First-principles data

Formula; Symmetry; Method; Result
InO4Sb; P2_1/c; r²SCAN; "abs(C_Q) for Sb 164 MHz; highest nuclear quadrupole resonance frequency of antimony 48.6 MHz"
Bi4MgTe7; P-3m1; r²SCAN+rVV10; "electron occupation of the 6s subshell per bismuth atom 2.0; normalized first moment of the occupied Bi 6s projected density of states about the VBM -10.90 eV; electron occupation of the 6p subshell per bismuth atom 2.6; electron occupation of the 5s subshell per tellurium atom 1.9; normalized first moment of the occupied Te 5s projected density of states about the VBM -10.80 eV; electron occupation of the 5p subshell per tellurium atom 4.5"
CeEuNbO6Sr; P-1; r²SCAN+U; "V_zz at the Sr nucleus -5.12 ×10²¹ V/m²; quadrupole asymmetry parameter for strontium 0.50; abs(C_Q) for Sr 37.8 MHz; highest nuclear quadrupole resonance frequency of strontium 6.17 MHz; V_zz at the Eu nucleus -12.6 ×10²¹ V/m²; quadrupole asymmetry parameter for europium 0.52"
GeLa4Sb2Te; P2/m; r²SCAN+rVV10; "La 5d partial density of states at the Fermi level per eV per La atom 0.13; La 4f partial density of states at the Fermi level per eV per La atom 0.026; Ge 4s partial density of states at the Fermi level per eV per Ge atom 0.001; Ge 4p partial density of states at the Fermi level per eV per Ge atom 0.25; Sb 5s partial density of states at the Fermi level per eV per Sb atom 0.001; Sb 5p partial density of states at the Fermi level per eV per Sb atom 0.091"
LaRuZn11; C2/m; r²SCAN; "La 5d partial density of states at the Fermi level per eV per La atom 0.96; La 4f partial density of states at the Fermi level per eV per La atom 0.091; Ru 4d partial density of states at the Fermi level per eV per Ru atom 1.03; Zn 3d partial density of states at the Fermi level per eV per Zn atom 0.009"
Al12CuZn3; P4/mmm; r²SCAN; density of states at the Fermi energy 0.36 per eV per atom
SrMgBiF; P4/nmm; r²SCAN+rVV10 shifted to the HSE06 gap; "long-wavelength refractive index 2.84; electronic part of the relative permittivity (ε_el) 8.07; index of refraction at 589 nm 3.37; birefringence Δn at long wavelengths 0.158; Δn at 589 nm 0.425; photon energy hν at the 1 per micron onset of direct absorption 2.00 eV"
FeMn3P2; Pmc2_1; r²SCAN; "electron occupation of the 3d subshell per manganese atom 5.8; band center ε_3d − E_F of occupied Mn states -2.82 eV; electron occupation of the 3d subshell per iron atom 6.9; band center ε_3d − E_F of occupied Fe states -2.75 eV; electron occupation of the 3p subshell per phosphorus atom 3.9; band center ε_3p − E_F of occupied P states -5.54 eV"
Nb4SnC2S; P-6m2; r²SCAN; density of states at the Fermi energy 0.38 per eV per atom
PSTe2Y4; P2/m; r²SCAN+rVV10; "second-order elastic constant C11 142 GPa; second-order elastic constant C12 37.8 GPa; second-order elastic constant C13 55.0 GPa; second-order elastic constant C22 144 GPa; second-order elastic constant C23 55.3 GPa; second-order elastic constant C33 133 GPa"
Cu3LaSi; I4mm; r²SCAN; "ε′(633 nm) -7.5; imaginary part of the dielectric function at 633 nm 15"
Sr2LaYS4; P2/m; HSE06; theoretical E_g 0.00 eV